With r2SCAN+rVV10, we obtain for SnBrCl (Pnma) a root-mean-square displacement of tin atoms along a at 298 K of 0.149 Å, a u_rms(Sn) along b at 298 K of 0.163 Å, a root-mean-square displacement of tin along the c axis at 298 K of 0.174 Å, a root-mean-square displacement of bromine atoms along a at 298 K of 0.164 Å, a u_rms(Br) along b at 298 K of 0.142 Å and a root-mean-square displacement of bromine along the c axis at 298 K of 0.150 Å. Calculations on SmZrF7 (P21) with DFT-r2SCAN yield a root-mean-square displacement of samarium atoms along a at 298 K of 0.078 Å, a u_rms(Sm) along b at 298 K of 0.078 Å, a root-mean-square displacement of samarium along the c axis at 298 K of 0.075 Å, a root-mean-square displacement of zirconium atoms along a at 298 K of 0.077 Å, a u_rms(Zr) along b at 298 K of 0.079 Å and a root-mean-square displacement of zirconium along the c axis at 298 K of 0.074 Å. Calculations on LiGa(SeO3)2 (I-42d) with DFT-r2SCAN yield a root-mean-square displacement of oxygen along the c axis at 298 K of 0.097 Å and a u_rms of O perpendicular to c at 298 K of 0.109 Å. With r2SCAN+U, we obtain for Ba2HfMoO6 (I4/mmm) a root-mean-square displacement of barium along the c axis at 298 K of 0.076 Å, a u_rms of Ba perpendicular to c at 298 K of 0.078 Å, a root-mean-square displacement of hafnium along the c axis at 298 K of 0.053 Å, a u_rms of Hf perpendicular to c at 298 K of 0.053 Å, a root-mean-square displacement of molybdenum along the c axis at 298 K of 0.049 Å and a u_rms of Mo perpendicular to c at 298 K of 0.051 Å. With DFT-r2SCAN, we obtain for MgHfNi2Bi2 (I-42d) a root-mean-square displacement of magnesium along the c axis at 298 K of 0.094 Å, a u_rms of Mg perpendicular to c at 298 K of 0.100 Å, a root-mean-square displacement of hafnium along the c axis at 298 K of 0.070 Å, a u_rms of Hf perpendicular to c at 298 K of 0.067 Å, a root-mean-square displacement of nickel along the c axis at 298 K of 0.078 Å and a u_rms of Ni perpendicular to c at 298 K of 0.077 Å. With r2SCAN+rVV10, we obtain for NbIrS4 (Pmn21) a root-mean-square displacement of sulfur atoms along a at 298 K of 0.073 Å, a u_rms(S) along b at 298 K of 0.082 Å and a root-mean-square displacement of sulfur along the c axis at 298 K of 0.087 Å. With DFT-r2SCAN, we obtain for Zn2InGaO5 (P63/mmc) a root-mean-square displacement of zinc along the c axis at 298 K of 0.079 Å, a u_rms of Zn perpendicular to c at 298 K of 0.082 Å, a root-mean-square displacement of indium along the c axis at 298 K of 0.084 Å, a u_rms of In perpendicular to c at 298 K of 0.062 Å, a root-mean-square displacement of gallium along the c axis at 298 K of 0.073 Å and a u_rms of Ga perpendicular to c at 298 K of 0.065 Å. Calculations on calcium borohydride borate (Cmc21) with DFT-r2SCAN yield a root-mean-square displacement of boron atoms along a at 298 K of 0.115 Å, a u_rms(B) along b at 298 K of 0.115 Å, a root-mean-square displacement of boron along the c axis at 298 K of 0.116 Å, a root-mean-square displacement of oxygen atoms along a at 298 K of 0.097 Å, a u_rms(O) along b at 298 K of 0.103 Å and a root-mean-square displacement of oxygen along the c axis at 298 K of 0.102 Å. Calculations on MgCdGe2P4 (I-4) with DFT-r2SCAN yield a root-mean-square displacement of magnesium along the c axis at 298 K of 0.115 Å, a u_rms of Mg perpendicular to c at 298 K of 0.104 Å, a root-mean-square displacement of cadmium along the c axis at 298 K of 0.117 Å, a u_rms of Cd perpendicular to c at 298 K of 0.108 Å, a root-mean-square displacement of germanium along the c axis at 298 K of 0.084 Å and a u_rms of Ge perpendicular to c at 298 K of 0.087 Å. Calculations on barite-type rubidium perchlorate with DFT-r2SCAN yield a root-mean-square displacement of oxygen atoms along a at 298 K of 0.214 Å, a u_rms(O) along b at 298 K of 0.220 Å and a root-mean-square displacement of oxygen along the c axis at 298 K of 0.206 Å. With DFT-r2SCAN, we obtain for Sr2CoScPO3 (P4/nmm) a root-mean-square displacement of strontium along the c axis at 298 K of 0.079 Å, a u_rms of Sr perpendicular to c at 298 K of 0.091 Å, a root-mean-square displacement of cobalt along the c axis at 298 K of 0.078 Å, a u_rms of Co perpendicular to c at 298 K of 0.073 Å, a root-mean-square displacement of scandium along the c axis at 298 K of 0.078 Å and a u_rms of Sc perpendicular to c at 298 K of 0.062 Å. With DFT-r2SCAN, we obtain for βII-lithium zinc silicate a root-mean-square displacement of silicon atoms along a at 298 K of 0.063 Å, a u_rms(Si) along b at 298 K of 0.067 Å, a root-mean-square displacement of silicon along the c axis at 298 K of 0.067 Å, a root-mean-square displacement of oxygen atoms along a at 298 K of 0.078 Å, a u_rms(O) along b at 298 K of 0.079 Å and a root-mean-square displacement of oxygen along the c axis at 298 K of 0.081 Å.